DFT results

Ni₃In₂S₂ shandite
functional: r2SCAN+rVV10
density: 7.06 g/cm³
energy above competing phases: -74 meV/atom
cohesive energy: 4.24 eV/atom
states at Fermi level: 0.42 per eV per atom